Simulation summary

[harmonic transition-state theory on rev-vdW-DF2] CF2C(O)CC(CF3)O* → CF3C(O)CC(CF)O* + F* on Rh(100) (remark: this method missed its lab check on barriers): log10 of the forward rate coefficient in s⁻¹ at 200 °C = 7.9, log10 of the forward rate coefficient in s⁻¹ at 300 °C = 8.9, log10 of the forward rate coefficient in s⁻¹ at 400 °C = 9.6, log₁₀(k_−1/s⁻¹), reverse step, per site with θ = 1 for each reacting adsorbate, T = 300 °C = 2.0
[harmonic transition-state theory on rev-vdW-DF2] reaction CH3CH2I* → C2H5* + I* on Ir(111) precovered with 1.9 hfac per nm², 1.61 nm² cell, hfac: hexafluoroacetylacetonate (remark: this method missed its lab check on clean surfaces' barriers; further bonds break past the saddle): log10 of the forward rate coefficient in s⁻¹ at 200 °C = 10.4, log10 of the forward rate coefficient in s⁻¹ at 300 °C = 10.8, log10 of the forward rate coefficient in s⁻¹ at 400 °C = 11.1, log₁₀(k_−1/s⁻¹), reverse step, per site with θ = 1 for each reacting adsorbate, T = 300 °C = 1.8